When grain-boundary diffusion of Cu in the fcc Al Σ5 (001) twist boundary is calculated with r²SCAN (remark: this method missed its lab check), the segregation energy from its most stable site in bulk Al (negative if bound) is -0.28 eV.